Simulation summary

1. La₂WO₆ (P2₁2₁2₁, No. 19): hybrid DFT (HSE06) magnetic moment 0.0 μB/atom
2. Be5O4Te (P-421m): HSEsol magnetic moment 0.0 μB/atom
3. Mg3IrW4O16 (P2/c): r²SCAN+U magnetic moment 0.0 μB/atom
4. RhPt2 (P-3m1): r²SCAN+rVV10 (remark: the magnetic order is undecided) magnetic moment 0.0 μB/atom
5. Th₅N₆ (Cmcm, No. 63): DFT (r2SCAN) magnetic moment 0.0 μB/atom
6. VSn₃ (P4₂/mnm, No. 136): DFT-PBEsol magnetic moment 0.0 μB/atom
7. CsAg₂VSeS₃ (Pna2₁, No. 33): r²SCAN+rVV10 magnetic moment 0.0 μB/atom
8. MgAu2HfO4 (Pbcm): DFT (r2SCAN) magnetic moment 0.0 μB/atom
9. MgZn₂O₃ (Cmc2₁, No. 36): hybrid DFT (HSE06) magnetic moment 0.0 μB/atom
10. ThPaO₄ (Fd3̄m, No. 227): DFT (r2SCAN) magnetic moment 0.2 μB/atom
11. delafossite CuAlO2 (R-3m): DFT-PBEsol magnetic moment 0.0 μB/atom
12. Na₆Mg₃Si₄Se₁₂ (P2, No. 3): r²SCAN+rVV10 magnetic moment 0.0 μB/atom
13. MnN (P4/mmm, No. 123): DFT (r2SCAN) magnetic moment 0.2 μB/atom
14. Zn₂V₃O₈ (R3̄m, No. 166): r²SCAN+U magnetic moment 0.0 μB/atom
15. Y₄AlSe₂ (Cmcm, No. 63): r²SCAN+rVV10 magnetic moment 0.0 μB/atom
16. AgBi₂Te₄ (P3̄m1, No. 164): r²SCAN+rVV10 magnetic moment 0.0 μB/atom